Computed values

We ran PBEsol on Ti$_3$TaAl$_2$N$_2$ (P3m1, no. 156) and found that its volume is 13.1 Å³/atom.